Computed values

Q: What does HSE06 give for La on Hf's site next to a vacancy of O in HfO2 (space group Pca21) (charge 0, spin 1/2, on the O site with 3 Hf at a mean 2.10 Å, about C1 symmetry, nucleus: O with 3 Hf at 2.03 to 2.24 Å, 4.01 Å from the atom with the most spin) (remark: the electron may be partly the host's own)?
A: The smallest-magnitude principal value of the ¹⁷O hyperfine tensor is -5.45 MHz, the intermediate-magnitude principal value of the ¹⁷O hyperfine tensor is -5.65 MHz, the largest-magnitude principal value of the ¹⁷O hyperfine tensor is -11.4 MHz and the A_iso^core(¹⁷O) is 1.23 MHz.

Q: What does HSE06 give for a Cr(La) center in hexagonal La2O3 (charge 0, spin 3/2, about Cs symmetry, nucleus: O with 1 Cr at 1.93 Å and 3 La at 2.46 to 2.56 Å, 1.93 Å from the atom with the most spin, mean of 2 alike)?
A: The smallest-magnitude principal value of the ¹⁷O hyperfine tensor is -3.34 MHz, the intermediate-magnitude principal value of the ¹⁷O hyperfine tensor is 5.39 MHz, the largest-magnitude principal value of the ¹⁷O hyperfine tensor is -6.06 MHz and the A_iso^core(¹⁷O) is 1.40 MHz.

Task: estimate the HSE06 result for the Cl(O)–La(Zr) center in monoclinic O2Zr (charge +1, spin 1/2, on the O site with 3 Zr at a mean 2.09 Å, about C1 symmetry, nucleus: O with 3 Zr at 2.03 to 2.18 Å, 2.65 Å from the atom with the most spin) (remark: this charge is never the stable one).
Answer: smallest-magnitude principal value of the ¹⁷O hyperfine tensor -0.41 MHz, intermediate-magnitude principal value of the ¹⁷O hyperfine tensor -0.66 MHz, largest-magnitude principal value of the ¹⁷O hyperfine tensor -23.3 MHz and A_iso^core(¹⁷O) 6.28 MHz

Q: What does HSE06 give for Al on Zr's site next to a vacancy of O in HfZrO4 (space group Pc) (polar orthorhombic phase, Hf and Zr in alternate (001) planes, charge 0, spin 1/2, on the O site with 2 Hf and 2 Zr at a mean 2.19 Å, about C1 symmetry, nucleus: O with 2 Hf at 2.11 to 2.19 Å and 2 Zr at 2.19 to 2.36 Å, 4.11 Å from the atom with the most spin)?
A: The smallest-magnitude principal value of the ¹⁷O hyperfine tensor is -4.82 MHz, the intermediate-magnitude principal value of the ¹⁷O hyperfine tensor is -4.97 MHz, the largest-magnitude principal value of the ¹⁷O hyperfine tensor is -13.4 MHz and the A_iso^core(¹⁷O) is 1.55 MHz.

Q: What does HSE06 give for a Ru(Al) center in alpha-Al2O3 (charge -2, spin 1/2, about C1 symmetry, nucleus: O with 3 Al at 1.75 to 1.86 Å and 1 Ru at 2.23 Å, 2.23 Å from the atom with the most spin) (remark: this charge is never the stable one)?
A: The smallest-magnitude principal value of the ¹⁷O hyperfine tensor is -65.9 MHz, the intermediate-magnitude principal value of the ¹⁷O hyperfine tensor is -66.0 MHz, the largest-magnitude principal value of the ¹⁷O hyperfine tensor is -94.0 MHz and the A_iso^core(¹⁷O) is 6.16 MHz.

Q: What does HSE06 give for the Na(Mg)–V(Mg) center in rock-salt MgO (charge +1, spin 2, about C2v symmetry, nucleus: O with 6 Mg at 2.07 to 2.14 Å, 5.01 Å from the atom with the most spin, mean of 4 alike)?
A: The smallest-magnitude principal value of the ¹⁷O hyperfine tensor is 0.85 MHz, the intermediate-magnitude principal value of the ¹⁷O hyperfine tensor is 0.87 MHz, the largest-magnitude principal value of the ¹⁷O hyperfine tensor is -3.35 MHz and the A_iso^core(¹⁷O) is 1.12 MHz.